According to LDA, ordered Zr0.5Ti0.5O2 (Cmmm) ((001) plane strained biaxially by +3.6%) (remark: doubtful) has an E_strained − E_unstrained of 31.50 meV atom⁻¹.
According to LAK, ordered InSb0.25P0.75 (P-43m) ((001) plane strained biaxially by +2.4%) has a cell volume per atom of 29.9 Å³/atom.
At the PET-OMat-S+D3(BJ) (machine-learned potential) level, Sc2YN3 (P-3m1) (under uniaxial strain of +2% in the [0001] direction, other dimensions fixed) (remark: without LO-TO splitting) shows a top zone-centre optical mode of 612 cm⁻¹.
At the PBE level, Bi3CoPt2Lu3 (Imm2) shows a density of states within about 0.2 eV of the Fermi energy of 0.541 states/eV per atom.
According to rev-vdW-DF2, ordered CrS0.5Se0.5 (P4mm) has a formation energy of -0.43 eV/atom.
According to r2SCAN, Zn3CaO4 (I-42m) (-0.5% axial strain in the [100] direction) has a cell volume per atom of 13.0 Å³/atom.
At the PBE level, Ga3PAs2 (Cm) (-2% uniaxial strain along [010]) shows an a of 6.973 Å, a cell length b of 11.77 Å, a lattice constant c of 6.975 Å, a crystallographic density Dx of 4.810 g/cm3, a ⟨dNN⟩ of 2.418 Å and a minimum first-shell distance around As of 2.446 Å.
At the LDA level, NbTaC (P3m1) shows a density of states within about 0.2 eV of the Fermi energy of 0.324 states/eV per atom and a mean Fermi speed of 3.375 10⁵ m/s.
According to rev-vdW-DF2, WGeSiO6 (P2) ((010) plane strained biaxially by +1.6%) has a distance from silicon to the furthest atom in its first coordination sphere of 1.681 Å and a strain perpendicular to the (010) plane of -2.039 %.
At the PBEsol level, Au2Lu (I4/mmm) shows a cell volume per atom of 19.3 Å³/atom.
According to LDA, CdLiF3 (Pm-3m) has a G_Hill of 14.70 GPa, an E_Hill of 41.66 GPa, a C11 of 167.7 GPa, a C12 of 41.31 GPa and a C44 of 1.85 GPa.
At the HSEsol level, K2S3 (Cmc21) shows a calculated band gap of 2.35 eV.
At the PBE level, WHfO4 (Pc) (+3% axial strain in the [001] direction) shows a calculated band gap of 0.00 eV.
At the PBEsol level, CdSiBi2 (I-42d) shows a frequency of the lowest Γ-point optical mode (negative values denote imaginary frequencies) of 11.97 cm⁻¹.
According to r2SCAN, VSr2OF6 (Cc) has a maximum local spin moment of 1.020 μ_B.
At the SCAN level, Ge2ZrTiO6 (I4mm) shows a calculated Eg^dir of 2.968 eV.